Calculated properties

* polar dissociation of an isolated WO(OH) molecule to W(OH)⁺ and O⁻ by electron impact: B2GP-PLYP-D3(BJ)//ωB97X-D3(BJ) (remark: not checked against measurements) thermodynamic threshold energy at 0 K 13.79 eV
* a single Cu adatom on Mo(110) with In in a quarter of its top layer: r2SCAN+rVV10 (remark: the added element's arrangement is assumed) nearest-neighbor Mo distance at the lowest-energy site 2.54 Å, perpendicular height over the clean surface's highest atom, in the most favorable site 1.17 Å, Bader charge at the lowest-energy site -0.28 e, absolute value of the Hirshfeld-projected spin moment on the adatom, most stable site 0.00 Bohr magnetons
* splitting of chemisorbed SiClF into adsorbed SiCl and a fluorine adatom on Si-terminated CoSi2(111): r2SCAN+rVV10//rev-vdW-DF2 (remark: the same calculation in rev-vdW-DF2 missed its lab check) activation barrier relative to the adsorbed reactant 1.01 eV
* the gas-phase reaction BiH2(hmds) → BiH + SiMe3(NHSiMe3), hmds: bis(trimethylsilyl)amido: CCSD(T)//PBE0-D3(BJ) (remark: not checked against measurements; spin-orbit coupling is treated only roughly) heat of reaction at 298 K (ΔH, negative if exothermic) -9.2 kJ mol⁻¹
* one W atom filling a single Ru vacancy 4.2 Å beneath the Al/Ru-terminated (110) facet of RuAl: rev-vdW-DF2 signed vertical distance of W above the clean slab's top atoms -4.00 Å, W off-centering distance 0.23 Å, d_min(W–Ru) 2.59 Å, d_min(W–Al) 2.68 Å, net Bader charge of W -0.32 e, Δr_max (host atoms) 0.29 Å
* amorphous SiO2 with 4.1 F per nm², ligand transfer F* + Al(CH3)3 → CH3* + AlF(CH3)2, which hands CH3 to a top Si atom (originally bonded to 3 O and 1 F), 1.45 nm² cell: RPBE//r2SCAN+rVV10 (remark: not checked against measurements; one patch of a glass that a learned potential made) pre-reaction adsorption energy, negative for a bound state 0.24 eV, ΔE_rxn (separated reactants → separated products) -0.71 eV, energy of the adsorbed products relative to the separated reactants, before desorption -0.63 eV, desorption energy of the volatile product -0.09 eV
* the gas-phase dissociation Ru(CO)4(NCMe)⁻ (in loosely held pieces) → Ru(CO)4⁻ + MeCN, NCMe: acetonitrile: ωB97M-V//ωB97X-D3(BJ) (remark: not checked against measurements) ΔE_diss(0 K) 0.43 eV
* zinc-blende GaAs, molybdenum incorporated on the gallium sublattice (MoGa), charge state +1, 2 unpaired electrons, free-carrier scattering neglected, defect concentration 1 × 10²⁰ cm⁻³: PBEsol (partly with r2SCAN force constants) + T-matrix and Boltzmann transport (remark: the same calculation in r2SCAN missed its lab check on dopants that give free carriers; the defect's scattering is probably a little low; leaves out scattering by the defect's spin or reorientation; from a small supercell, whose images affect the defect strongly) LTC at room temperature with the defect modelled solely by changes in interatomic force constants 26.4 W/m·K
* near-interfacial V_O defect with one F atom added, a-SiO2 on a-InGaZnO4, 6.4 Å deep in a-InGaZnO4, measured from interface 1: DFT-HSE06 (remark: one site in one model) net spin moment of the cell at charge +1 0.00 Bohr magnetons, nearest-neighbor distance of the F atom, to Ga, charge state +1 1.911 Å, IAO partial charge on F (charge state +1) -0.52 e
* Ru(CH3)Cp(CO)2 adsorbed on Ru(0001): optB88-vdW//rev-vdW-DF2 (remark: the same calculation in rev-vdW-DF2 missed its lab check) adsorption energy ΔE_ads (exothermic negative) -2.64 eV, E_f (vs. Ru(s), CH4(g), H2O(g), H2(g)) 7.66 eV
* CF2 on m-HfO2(-111) bearing 2.3 singly coordinated OH, 2.3 bridging OH and 2.3 molecular H2O per nm², molecular adsorption, coverage 0.76 nm⁻²: r2SCAN+rVV10 (remark: at best metastable, as a reacted form is lower in r2SCAN+rVV10; a bond of the surface opens) shortest bond from adsorbate F to surface Hf 2.62 Å, shortest bond from adsorbate C to surface Hf 2.36 Å, shortest bond from adsorbate C to surface O 1.38 Å, largest Δd(C-F) on adsorption 0.225 Å
* TiO2:Al (rutile, 4 Al_Ti + 2 V_O in 12 f.u.), lowest arrangement found, stress-free, space group Pmma, the ideal rutile cell's axes a ≤ b, single domain at 0 K and fixed strain: DFT (LDA) (remark: the same calculation in r2SCAN+rVV10 missed its lab check; undoped rutile TiO2 comes out much too soft) large-signal permittivity along c over ±1 MV/cm 42.1, change in c-axis polarization from 0 to 1 MV/cm 3.64 μC/cm², energy storage density at 1 MV/cm along c 1.82 J/cm³